Calculated properties

1. Ta (space group Im-3m), random substitution of tantalum by copper, c = 3.0/100 per lattice site: GGA-PBEsol minimum Cu–Cu nearest-neighbor distance 2.72 Å, closest Cu···Ta contact 2.77 Å, minimum Ta–Ta nearest-neighbor distance 2.77 Å